With DFT-HSE06, we obtain for Cs2 F4 O1 Te1 in Cmcm, No. 63 a computed minimum vertical gap between the valence and conduction bands of 6.74 eV.
Calculations on B1 Cu2 In1 S4 in I4̄2m, No. 121 with DFT-HSE06 yield a computed minimum vertical gap between the valence and conduction bands of 1.40 eV and a computed SOC-corrected band gap of 1.40 eV.